Crystal; Space group; Case; Method; Remark; Result
hexagonal MnFe; P-6m2; aluminum on the iron site, sublattice concentration 1/18; r2SCAN+rVV10; -; near-Fermi-level density of states (DOS, window half-width ≈ 0.4 eV) 1.133 states/eV per atom
trigonal InMnGaF6; P312; -; HSE06; -; largest local spin magnetic moment μ_spin 4.478 μ_B
triclinic ordered Mg2.5Zn6.5Pt10Sn; P1; far configuration; BEEF-vdW; -; near-Fermi-level density of states (DOS, window half-width ≈ 0.4 eV) 0.229 states/eV per atom
Pb7SSe5Te; Cm; neutral Se vacancy (site 2 of 5), 42-atom cell; BEEF-vdW; -; "calculated largest eigenvalue gap in the neighborhood of the Fermi level 0.542 eV; calculated HOMO-LUMO energy gap ΔE_HL 0.542 eV"
hexagonal IrZn2Ge(0001) surface; P63/mmc; 8.2 Å thick film; PBEsol; -; work function Φ 3.98 eV
monoclinic ordered Hf0.25Zr0.75Se1.5Te0.5; Cm; chlorine on the selenium site (site 4 of 6), sublattice concentration 1/24; r2SCAN+D3(BJ); -; "a 26.46 angstrom; lattice constant b 3.820 angstrom; c-axis lattice parameter 6.612 angstrom; average distance from the impurity site to the 3 nearest atoms 2.716 angstrom; change in average atomic volume -0.345 %"
MgZnLa2Sn2; Immm; -; r2SCAN+SOC; -; "near-Fermi-level density of states (DOS, window half-width ≈ 0.4 eV) 0.461 states/eV per atom; enthalpy of mixing ΔH_mix from the I4/mmm end members MgLaSn and ZnLaSn -0.194 meV/atom"
tetragonal Au4GaSnSb2(100) surface; I4/mmm; 5.6 Å thick film; r2SCAN; -; work function Φ 4.47 eV
tetragonal Ta2MnFe; P4/mmm; -; PBEsol; -; "C12 160.2 GPa; C13 172.4 GPa; C33 405.7 GPa; C44 77.56 GPa; largest local spin magnetic moment μ_spin 0.951 μ_B; Voigt-Reuss-Hill Poisson ratio ν_VRH 0.334"
tetragonal ordered Mg0.2Hg0.4Zn0.4Se; I-4m2; cadmium on the magnesium site, sublattice concentration 1/5; optB86b-vdW; doubtful: it includes the strain energy of another functional's geometry; substitution energy E_sub 1.45 eV
monoclinic ordered In0.5Ga0.5Se0.875Te0.125; Pm; lead on the indium site (site 1 of 4), 12.5% Pb substitution; r2SCAN+D3(BJ); -; "a 6.852 angstrom; lattice constant b 3.943 angstrom; c-axis lattice parameter 16.68 angstrom; average distance from the impurity site to the 4 nearest atoms 2.809 angstrom; change in average atomic volume 1.144 %"
rhombohedral Ba2RhNi; R3m; neutral antisite nickel on the rhodium sublattice, supercell of 28 atoms; PBEsol; -; "near-Fermi-level density of states (DOS, window half-width ≈ 0.4 eV) 0.858 states/eV per atom; spin polarization around the Fermi energy 0.16 %; net spin magnetisation per cell 3.421 μ_B; largest local spin magnetic moment μ_spin 0.074 μ_B"
rhombohedral KSnF3(10-11) surface; R-3; 16.0 Å thick film; HISS; -; electron affinity χ 1.00 eV
tetragonal CaMg5La4; P4/mmm; -; HSE06; doubtful: it includes the strain energy of another functional's geometry; E_form -0.15 eV per atom
tetragonal CuZn8(100) surface; I4/mmm; 8.0 Å thick film; PBEsol; -; calculated electronic band gap 0.00 eV
monoclinic In7P6Sb; Cm; lead on the indium site (site 5 of 7), sublattice concentration 1/21; r2SCAN; doubtful; "net spin magnetisation per cell 0.250 μ_B; largest local spin magnetic moment μ_spin 0.049 μ_B"